1. 3C-silicon carbide, substitutional gold impurity at the silicon site, 3C polytype, charge -1, spin 1, about C3v symmetry, nucleus: C with 3 Si at 1.81 to 1.82 Å and 1 Au at 2.11 Å, 2.11 Å from the atom with the most spin: DD-PBE0 on HSE06 geometries (remark: the ground state is unsure) isotropic ¹³C hyperfine coupling a -3.50 MHz, axial ¹³C hyperfine coupling b (A∥ = a + 2b) -1.36 MHz, net spin on the atom (in its Voronoi cell) 0.040 electrons
2. cubic diamond (carbon), molybdenum substitutional, charge +1, spin 1/2, about C2v symmetry, nucleus: C with 4 C at 1.52 to 1.55 Å, 3.91 Å from the atom with the most spin, mean of 4 alike: r2SCAN on HSE06 geometries (remark: in a test radical the isotropic part was over 25% off the all-electron value) isotropic ¹³C hyperfine coupling a 2.49 MHz, axial ¹³C hyperfine coupling b (A∥ = a + 2b) 0.64 MHz